{"compound": "Zn5MgS4Te2", "space_group": "P3m1, #156", "method": "r²SCAN", "hole mass (harmonic mean over directions) [m_e]": 0.431}